{"compound": "Sr4HfZrTi2O12", "space_group": "I4/mmm", "method": "LDA", "remark": "doubtful: it includes the strain energy of another functional's geometry", "energy of formation [eV per atom]": -3.6}
{"compound": "Al3InP2As2", "space_group": "Fmm2, #42", "method": "r²SCAN", "remark": "doubtful: it includes the strain energy of another functional's geometry", "energy of formation [eV per atom]": -0.6}
{"compound": "Sc2Se2Te", "space_group": "R3m, #160", "method": "rev-vdW-DF2", "energy of formation [eV per atom]": -1.5}
{"compound": "Zn2Sn2GeO8", "space_group": "C2/m, #12", "method": "MACE-MPA-0 (machine-learned potential)", "energy of formation [eV per atom]": -1.6}
{"compound": "BaSr3Ca2Mo2O12", "space_group": "P-4m2, #115", "method": "r²SCAN", "energy of formation [eV per atom]": -2.9}
{"compound": "Ti7CN6", "space_group": "R-3m", "method": "LDA", "remark": "doubtful: it includes the strain energy of another functional's geometry", "energy of formation [eV per atom]": -2.1}
{"compound": "Cd3Se2S", "space_group": "Cmc2_1, #36", "method": "r²SCAN", "energy of formation [eV per atom]": -0.8}
{"compound": "SnCuO2", "space_group": "Cm", "method": "rVV10", "energy of formation [eV per atom]": -0.9}
{"compound": "Tl6TaNbSe8", "space_group": "P-43m", "method": "PBE", "energy of formation [eV per atom]": -0.6}
{"compound": "RuNi2Si6", "space_group": "Immm, #71", "method": "RPBE", "remark": "doubtful: it includes the strain energy of another functional's geometry", "energy of formation [eV per atom]": -0.3}
{"compound": "Au5Ag", "space_group": "C2/m, #12", "method": "PBEsol", "energy of formation [eV per atom]": 0.0}
{"compound": "MoW2Se3Te3", "space_group": "Cm, #8", "method": "PBE+D3(BJ)", "energy of formation [eV per atom]": -0.3}